Simulation summary

With HSEsol, we obtain for the (100) surface of In4GaP5 (I-4m2) (8.2 Å film) (remark: doubtful: it includes the strain energy of another functional's geometry) an E_surf of 0.8 J m-2.